Within r2SCAN+U, Mn2CrO4 (C2/c) is found to have an isochoric specific heat at 298 K of 0.583 J/(g K).